Sr5Al5Sn (P-6m2) by r²SCAN => computed E$_{gap}$ with SO coupling 0.00 eV
tetragonal Li$_4$Mg$_2$PbSn (P$\bar{4}$m2) by HSE06 => computed E$_{gap}$ with SO coupling 0.00 eV
tetragonal Ba$_2$Pd$_4$SnBi$_3$ (P$\bar{4}$m2) by r2SCAN+rVV10 => computed E$_{gap}$ with SO coupling 0.00 eV
SrAgBi (Pnma) by r2SCAN+rVV10 => computed E$_{gap}$ with SO coupling 0.00 eV